Calculated properties

LDA run on Ta5Ge3B (P6_3/mcm) finished: ΔEf = -0.53 eV atom⁻¹
r2SCAN run on Ti3Ni4Al2 (P-3m1) finished: ΔEf = -0.55 eV atom⁻¹
r2SCAN+rVV10 run on Ge12Sb14OTe32 (P1), spin polarization neglected finished: ΔEf = -0.06 eV atom⁻¹
r2SCAN run on Sc2IrO6 (P321) finished: ΔEf = -2.45 eV atom⁻¹
r2SCANh run on Bi2NiO6 (P4_2/mnm) finished: ΔEf = -1.00 eV atom⁻¹
HSE06+D3 run on Rb2Cd3SnP4 (Cm) finished: ΔEf = -0.32 eV atom⁻¹
r2SCAN run on MnBe15Sn16P32 (P-4) finished: ΔEf = -0.28 eV atom⁻¹
r2SCAN run on anti-CdI2-type dititanium monoxide finished: ΔEf = -1.99 eV atom⁻¹